Simulation summary

| Formula | Symmetry | Theory | Result |
|---|---|---|---|
| CoV$_2$S$_4$ | C2/m | HSE06 hybrid DFT | computed smallest direct band-gap energy E$_g$,dir 1.13 eV |
| Hf$_3$In | Pm$\bar{3}$m | r2SCAN meta-GGA | unscreened Drude ħω_p 3.60 eV; first (lowest) plasmon energy 14.52 eV; −ε′/ε″ (633 nm) 0.46; solar absorptance α$_s$ (opaque) 38 %; daylight transmission at 10 nm thickness 24 %; average interband ε₂ between 800 and 2500 nm 48 |